Calculated properties

crystal  space group  system  theory  remark  result
Zr2Ti2TeSSe6  Pm  superlattice with 2/2 periodicity  HSE06+D3(BJ)  -  theoretical Eg 0.00 eV
TaAs (tantalum arsenide)  Pnma  -  GGA-PBEsol  -  E_form -0.55 eV per atom
Au2MnRhS4  P2/c  superlattice with 2/2 periodicity  GGA-PBEsol  -  DOS within ~0.4 eV of EF 0.461 states/eV per atom; spin polarisation near the Fermi level -61.89 %; maximum local spin moment 1.960 Bohr magnetons
LaGaSe2  Pmn21  -  Hartree-Fock  -  median optical excitation energy 9.918 eV
KNaPo  P4/nmm  -  PBEsol+D3  -  theoretical Eg 1.29 eV
FeCl2 (ferrous chloride)  -  2D slab, bilayer, parallel stacking, Cl above subsurface Cl  rev-vdW-DF2  -  electron work function 5.69 eV
YbPdPtPb  P4/mmm  superlattice with 1/1 periodicity  r²SCAN  doubtful: two programs disagree under PBEsol  density 14.45 g cm⁻³; ⟨dNN⟩ 2.874 Å; lattice constant c 8.395 Å; avg. distance from Pd to its 12 NNs 2.900 Å; avg. distance from Pb to its 12 NNs 3.162 Å
CoIr2PdSi4  Pm  -  r²SCAN  -  avg. distance from Si to its 6 NNs 2.445 Å
Ti2MgZnGa2  P-6m2  superlattice with 1/1 periodicity  GGA-PBEsol  -  B0 105 GPa
V2CSn MAX phase  -  -  PET-MAD-S 1.6 (machine-learned potential)  -  B0 148 GPa
HfTiFe3As2  R3m  superlattice with 1/1 periodicity  MACE-MPA-0+D3(BJ) (machine-learned potential)  -  mean atomic volume 13.2 Å^3/atom
Ti3Ag  Pm-3n  -  r²SCAN  -  DOS within ~0.4 eV of EF 1.168 states/eV per atom